{"compound": "bare tungsten(110)", "system": "tetrakis(dimethylamido)hafnium adsorbed on a full inhibitor layer of diethyl disulfide (bound by Et2S2 → 2 C2H5S*; 2.7 per nm²), less one molecule per cell,, 1.48 nm² of surface per supercell", "method": "rev-vdW-DF2//r2SCAN+rVV10", "remark": "not checked against measurements", "molecular E_ads, negative for exothermic adsorption [eV]": -0.79}
{"compound": "amorphous SiO2 with a methylated surface, used as a model of SiOCH, having 2.8 Si-CH3 and 1.4 OH per square nanometer", "system": "hydridodimethylaluminium adsorbed on a full inhibitor layer of (dimethylamino)trimethylsilane (bound by SiMe3(NMe2) + H* → SiC3H9* + C2H7N; 0.7 per nm²), 1.45 nm² of surface per supercell", "method": "ωB97M-V//r2SCAN+rVV10", "remark": "not checked against measurements; one patch of a glass that a learned potential made; the slab may have a lower form", "molecular E_ads, negative for exothermic adsorption [eV]": -0.91}
{"compound": "bare TiN(100) surface", "system": "tricarbonyl(trimethylenemethane)ruthenium adsorbed on a full inhibitor layer of acetone (bound by acetone → C3H5O* + ½ H2; 3.4 per nm²), less one molecule per cell,, 1.78 nm² of surface per supercell", "method": "optB88-vdW//r2SCAN+rVV10", "remark": "not checked against measurements", "molecular E_ads, negative for exothermic adsorption [eV]": -0.95}
{"compound": "amorphous HfO2 with 6.7 OH per 100 Å² of surface", "system": "tetrakis(dimethylamido)hafnium adsorbed on a full inhibitor layer of butanoic acid (bound by nPrCOOH + OH* → C4H7O2* + H2O; 5.0 per nm²), less one molecule per cell,, 1.19 nm² of surface per supercell", "method": "HSE06-D3(BJ)//r2SCAN+rVV10", "remark": "not checked against measurements; one patch of a glass that a learned potential made", "molecular E_ads, negative for exothermic adsorption [eV]": -0.90}